{"compound": "Hf3Zr3NiSb2", "space_group": "No. 189", "method": "r2SCAN", "DOS at EF with SOC [per eV per atom]": 0.60}
{"compound": "Ba3Mg2Ag4Zn2", "space_group": "No. 164", "method": "r2SCAN", "elastic constant C11 [GPa]": 45.0, "elastic constant C12 [GPa]": 35.7, "elastic constant C13 [GPa]": 24.7, "elastic constant C33 [GPa]": 39.6, "elastic constant C44 [GPa]": 9.2, "elastic constant C14 [GPa]": 0.6}
{"compound": "HfTiAs2", "space_group": "P-6m2", "method": "r2SCAN", "compression modulus [GPa]": 130}
{"compound": "Sn3Sb2As", "space_group": "No. 139", "method": "r2SCAN+rVV10", "absorption cross section per unit volume of a small sphere in water from 400 to 700 nm [μm²/μm³]": 6.1, "absorption cross section per unit volume of a small sphere in water from 700 to 1350 nm [μm²/μm³]": 2.1}
{"compound": "LaPdGa3", "space_group": "I4mm", "method": "r2SCAN", "unscreened intraband plasma energy [eV]": 4.79, "minimum principal-axis bare plasma energy ħω_p,min [eV]": 4.25, "lowest bulk plasmon energy [eV]": 13.23, "plasmonic FOM (−Re ε/Im ε) at 633 nm": 0.38, "opaque-surface solar absorptance α_sol [%]": 38, "visible transmittance T_vis at a film thickness of 10 nm [%]": 27}
{"compound": "Y4RhIr3", "space_group": "No. 123", "method": "r2SCAN", "Bader volume averaged over Y sites [Å^3]": 13.8, "Bader volume averaged over Rh sites [Å^3]": 23.9, "Bader volume averaged over Ir sites [Å^3]": 26.8}
{"compound": "C8H11N3O3S", "space_group": "No. 2", "method": "r2SCAN+rVV10 shifted to the HSE06 gap", "n(589 nm) at 38° from c": 1.57, "refractive index n at 27° from [100] (λ = 589 nm)": 1.78, "principal refractive index at 589 nm (55° from b)": 1.81}
{"compound": "Mn2P4O13", "space_group": "C2221", "method": "r2SCAN+U", "hole eff. mass (a direction) [m_0]": 2.4, "hole effective mass along [001] [m_0]": 7.1, "b-axis hole mass mh,b [m_0]": 24}
{"compound": "CoTiF6", "space_group": "No. 148", "method": "r2SCAN+U", "elastic constant C15 [GPa]": -5.4}
{"compound": "CaLaY2Ru", "space_group": "No. 123", "method": "r2SCAN", "formation energy per atom [eV/atom]": -0.16}
{"compound": "ScCoP", "space_group": "Pnma", "method": "r2SCAN", "per-atom electron population of the occupied Sc(3d) states": 2.0, "band center ε_3d − EF of occupied Sc states [eV]": -2.70, "per-atom electron population of the occupied Co(3d) states": 8.0, "band center ε_3d − EF of occupied Co states [eV]": -2.12, "per-atom electron population of the occupied P(3p) states": 3.9, "band center ε_3p − EF of occupied P states [eV]": -4.65}
{"compound": "C4H8O8V", "space_group": "Aea2", "method": "r2SCAN+U+rVV10", "principal EFG component Vzz at the V site [×10²¹ V/m²]": 0.47, "V quadrupolar asymmetry parameter ηQ": 0.63, "magnitude of the V quadrupole coupling constant [MHz]": 0.591, "highest nuclear quadrupole resonance frequency of vanadium [MHz]": 0.121}
{"compound": "Nb2WSeS5", "space_group": "Cm", "method": "r2SCAN+rVV10", "density of states at the Fermi level [per eV per atom]": 0.57}
{"compound": "Ti2WFe5B2", "space_group": "P4/mbm", "method": "r2SCAN", "average volume per atom [Å³/atom]": 10.7}
{"compound": "La3Pd13B2", "space_group": "No. 191", "method": "r2SCAN", "remark": "metallic, and in good metals electrons carry most of the heat", "bulk/shear modulus ratio": 2.69, "longitudinal wave velocity [km/s]": 4.62, "shear sound velocity [km/s]": 2.31, "average sound velocity [km/s]": 2.59, "θD [K]": 298, "minimum phonon thermal conductivity [W m-1 K-1]": 0.77}
{"compound": "YMnAl", "space_group": "No. 74", "method": "r2SCAN", "elastic constant C11 [GPa]": 137, "elastic constant C12 [GPa]": 33.3, "elastic constant C13 [GPa]": 35.5, "elastic constant C22 [GPa]": 148, "elastic constant C23 [GPa]": 35.9, "elastic constant C33 [GPa]": 134}
{"compound": "CaPtSn2", "space_group": "No. 63", "method": "r2SCAN", "compression modulus [GPa]": 72}
{"compound": "PbCrSeO6", "space_group": "No. 5", "method": "HSE06", "calculated VBM–CBM gap [eV]": 1.96}
{"compound": "scandium digermanide (ScGe2)", "space_group": "No. 141", "method": "r2SCAN", "elastic constant C11 [GPa]": 177, "elastic constant C12 [GPa]": 62.4, "elastic constant C13 [GPa]": 53.3, "elastic constant C33 [GPa]": 109, "elastic constant C44 [GPa]": 64.7, "elastic constant C66 [GPa]": 86.5}
{"compound": "TiZnSn", "space_group": "No. 38", "method": "r2SCAN", "real permittivity ε′ at 633 nm": 6.4, "imaginary part of the dielectric function at 633 nm": 21}
{"compound": "NaMgIn(SO4)3", "space_group": "No. 161", "method": "r2SCAN", "per-atom electron population of the occupied O(2p) states": 4.9, "DOS-weighted average of E − E_VBM over occupied O 2p states [eV]": -2.90}
{"compound": "FrOCN", "space_group": "No. 46", "method": "r2SCAN", "formation energy per atom [eV/atom]": -1.04}
{"compound": "BaSrLaNbO6", "space_group": "No. 16", "method": "r2SCAN", "per-atom electron population of the occupied Nb(4d) states": 2.5, "DOS-weighted average of E − E_VBM over occupied Nb 4d states [eV]": -3.05, "per-atom electron population of the occupied O(2p) states": 5.0, "DOS-weighted average of E − E_VBM over occupied O 2p states [eV]": -1.48}
{"compound": "Zr6Tl2H", "space_group": "No. 225", "method": "r2SCAN", "formation energy per atom [eV/atom]": -0.24}
{"compound": "AgMnSeF2", "space_group": "No. 123", "method": "r2SCAN", "average on-site plus induced spin moment μs per Mn [Bohr magnetons]": 4.39}
{"compound": "Y2PtAg", "space_group": "No. 225", "method": "r2SCAN", "average volume per atom [Å³/atom]": 22.2}
{"compound": "beryllium phosphide (Be3P2)", "space_group": "No. 137", "method": "HSE06", "calculated smallest valence-to-conduction band separation at the same k-point [eV]": 1.41, "calculated band gap with SOC [eV]": 1.39}
{"compound": "Mg3IrPd2", "space_group": "No. 65", "method": "r2SCAN", "product of resistivity and electron mean free path along the least favourable axis [×10⁻¹⁶ Ω m²]": 16.9}
{"compound": "CsAgH2Cl4", "space_group": "No. 23", "method": "r2SCAN+rVV10", "nearest-neighbour bond length d(H–Cl) [angstrom]": 1.56, "nearest-neighbour bond length d(Ag–Cl) [angstrom]": 2.60, "nearest-neighbour bond length d(Cs–Cl) [angstrom]": 3.47}
{"compound": "Ba2Mg4GaGe3", "space_group": "No. 115", "method": "r2SCAN", "5d-projected local density of states at the Fermi level per eV per barium atom": 0.41, "4s-projected local density of states at the Fermi level per eV per gallium atom": 0.16, "4p-projected local density of states at the Fermi level per eV per gallium atom": 0.82, "4s-projected local density of states at the Fermi level per eV per germanium atom": 0.021, "4p-projected local density of states at the Fermi level per eV per germanium atom": 0.80}
{"compound": "KVO2(SO4)", "space_group": "No. 19", "method": "r2SCAN", "magnitude of the V quadrupole coupling constant [MHz]": 5.17, "highest nuclear quadrupole resonance frequency of vanadium [MHz]": 1.09, "principal EFG component Vzz at the S site [×10²¹ V/m²]": 3.23, "S quadrupolar asymmetry parameter ηQ": 0.99, "magnitude of the S quadrupole coupling constant [MHz]": 5.41, "highest nuclear quadrupole resonance frequency of sulfur [MHz]": 3.12}
{"compound": "Ni6In2AlSn3", "space_group": "No. 25", "method": "r2SCAN", "plasma frequency [eV]": 4.56, "√⟨v_F²⟩ [×10⁵ m/s]": 5.05, "bulk resistivity × electron mean free path [×10⁻¹⁶ Ω m²]": 13.5, "minimum unscreened plasma frequency [eV]": 3.19, "max. plasma freq. [eV]": 6.45, "ρλ product along the best axis [×10⁻¹⁶ Ω m²]": 7.87}